With r²SCAN, we obtain for a (110) slab of vanadium dioxide(R) (t_film = 6.4 Å) a surface energy of 0.30 J/m². Calculations on the (001) surface of CoAl in P213 (9.1 Å film) with LDA (remark: doubtful: it includes the strain energy of another functional's geometry) yield a surface energy of 2.46 J/m². With r2SCAN+SOC, we obtain for the (110) surface of SrAg3Ga2 in C2/m (8.2 Å film) (remark: doubtful: it includes the strain energy of another functional's geometry) a surface energy of 0.91 J/m². With EAM (force field), we obtain for the MgPdAu6(110) surface in Fmmm, no. 69 (t_film = 11.7 Å) a surface energy of 0.88 J/m². With EAM (force field), we obtain for the (001) surface of Ag8Cu in C2/m (10.7 Å film) a surface energy of 1.01 J/m². Calculations on the Fe5Co4Ni(110) surface in P4/m, no. 83 (t_film = 8.8 Å) with r²SCAN yield a surface energy of 2.88 J/m². Calculations on the ScAlGe(100) surface in P4/nmm, no. 129 (t_film = 11.6 Å) with LDA (remark: doubtful: it includes the strain energy of another functional's geometry) yield a surface energy of 1.40 J/m². With MACE-MPA-0 (machine-learned potential), we obtain for the Mg2CdS2Se(010) surface in Cmc2_1, no. 36 (t_film = 10.7 Å) a surface energy of 0.41 J/m². Calculations on the Sr4CaS5(100) surface in I4/mmm, no. 139 (t_film = 8.4 Å) with HISS (remark: doubtful: it includes the strain energy of another functional's geometry) yield a surface energy of 0.89 J/m². Calculations on the CaZnGe(11-20) surface in P6_3/mmc, no. 194 (t_film = 4.2 Å) with r²SCAN yield a surface energy of 1.05 J/m². With r2SCAN+SOC, we obtain for the BaCuSe2(100) surface in P4/nmm, no. 129 (t_film = 9.1 Å) a surface energy of 0.55 J/m². With HSE06, we obtain for the MgCd2SSe2(100) surface in Cmc2_1, no. 36 (t_film = 18.9 Å) a surface energy of 0.31 J/m².